Sr3ZrHfTiO9 (Amm2), +1.5% biaxial strain in the (100) plane, other dimensions held by DFT-LDA (remark: doubtful: the result may have an error that comes from the set-up or the analysis) -> effective mass of electrons 0.65 m0
PbSi₅N₈ (R-3m) by WC -> effective mass of electrons 0.29 m0
HfSiO4 (R-3m), +1.5% biaxial strain in the (0001) plane by DFT-LDA -> effective mass of electrons 0.65 m0
TiSi₄C₅ (R3m) by GFN1-xTB (tight binding) -> effective mass of electrons 1.71 m0